Simulation summary

compound  symmetry  case  theory  remark  result  measured
Sc2RuCo  Fm-3m  (110) surface, 8.8 Å film  HSE12s  -  work function Φ 3.9 eV  -
tetragonal Rh₂BaGe₂  I4/mmm, #139  -  DFT-HSE06  doubtful: it includes the strain energy of another functional's geometry  formation energy from the elements -0.9 eV per atom  -
orthorhombic indium antimony telluride (In₃SbTe₂)  Immm, #71  (100) surface, 6.5 Å thick layer  r2SCAN+SOC  doubtful: it includes the strain energy of another functional's geometry  surface energy per unit area 0.5 J/m^2  -
monoclinic RuFeCa₂Ba₄Se₁₂  C2/m, #12  -  SOGGA  doubtful: it includes the strain energy of another functional's geometry  formation energy from the elements -1.1 eV per atom  -
hexagonal Al₃Cr(0001) surface  P6₃/mmc, #194  4.5 Å thick layer  DFT-r2SCAN  doubtful  surface energy per unit area 1.1 J/m^2  -
tetragonal Ag₅Pd₄(001) surface  I4/mmm, #139  7.9 Å thick layer  r2SCAN+D3(BJ)  -  surface energy per unit area 1.8 J/m^2  -
tetragonal NbCs₂SeCl₅  I4mm, #107  Te_Se, 1-in-4 replacement  DFT-r2SCAN  -  cell parameter a 7.474 angstrom; unit cell dimension c 10.49 angstrom; mean dopant–nearest-neighbour distance 2.557 angstrom; ΔV/V (per-atom volumes) 1.367 %  -
monoclinic PtSn₄S₁₀  C2/m, #12  free-standing 2D crystal, 2 monolayers  SevenNet-0+D3(BJ) (machine-learned potential)  -  energy of cleavage 0.3 J/m^2  -
orthorhombic CuPtFe(010) surface  Imm2, #44  9.1 Å thick layer  EAM (force field)  -  surface energy per unit area 2.3 J/m^2  -
rhombohedral Hg₃CdTe₄  R3m, #160  neutral Hᵢ, relative to the pure elements, supercell of 32 atoms  PET-MAD-S 1.6+D3(BJ) (machine-learned potential)  -  ΔEf 0.8 eV  -
monoclinic Ga₆Te₃SeS₂  Cm, #8  -  HLE16  -  calculated energy gap 1.8 eV  -
orthorhombic Rh₄ScLa₂Ge₃  C222, #21  -  DFT-HSE06  -  average DOS within approximately ±0.4 eV of the Fermi level 0.437 states/eV per atom  -
cubic MoNaF₆  Fm3̄m, #225  -  DFT-r2SCAN  -  cell parameter a 8.305 angstrom; density 2.701 g/cm3; avg. NN distance rNN 1.933 angstrom; minimum atomic pair distance r_min 1.886 angstrom  a = 8.15 Å (cubic, NaSbF6 type, X-ray powder diffraction)
tetragonal AlZr₄  I4/m, #87  -  EAM (force field)  -  lowest Γ-point phonon frequency excluding acoustic modes (imaginary reported as negative) 101.1 cm⁻¹  -
rhombohedral CuGeAsS(112̄0) surface  R3m, #160  5.7 Å thick layer  DFT (LDA)  -  average DOS within approximately ±0.2 eV of the Fermi level 0.364 states/eV per atom  -
hexagonal Pd₃Pt₃Mo(0001) surface  P6₃/m, #176  6.7 Å thick layer  vdW-DF3-opt2  -  work function Φ 5.5 eV  -
cubic NbGe  P2₁3, #198  -  OFR2  -  average DOS within approximately ±0.2 eV of the Fermi level 0.484 states/eV per atom  -
monoclinic CdFrI₃  C2/m, #12  -  HISS+SOC  -  calculated minimum direct band gap 3.884 eV; harmonic mean of the directional hole effective masses 0.837 mₑ  -
orthorhombic PbClBr(110) surface  Pnma, #62  7.8 Å thick layer  BLYP  -  valence band maximum below the vacuum level 6.5 eV  -
orthorhombic CdBa₂P₂(100) surface  Cmc2₁, #36  8.9 Å thick layer  DFT-r2SCAN  -  calculated energy gap 1.0 eV  -
K2NiF4-type calcium orthosilicate  -  Ni_Ca, with 25% nickel  DFT-r2SCAN  -  calculated largest eigenvalue gap in the neighborhood of the Fermi level 1.860 eV; calculated ε(lowest unoccupied) − ε(highest occupied) 1.860 eV  -
monoclinic Ge₄Si  Cm, #8  -  TASK  -  calculated largest eigenvalue gap in the neighborhood of the Fermi level 1.061 eV; calculated ε(lowest unoccupied) − ε(highest occupied) 1.061 eV  Ge0.8Si0.2 (alloy, Fd-3m): band gap 0.86 eV (single crystal)
La4N2Se3  C2/c  -  DFT-r2SCAN  -  cell parameter a 13.39 angstrom; lattice parameter b 10.38 angstrom; unit cell dimension c 6.624 angstrom  -
Mo₃W₂S₂Se₈  -  Al_Mo (site 3 of 3) in a sheet, 1-in-6 replacement  DFT-HSE06  doubtful  total spin magnetic moment of the cell 1 μB  -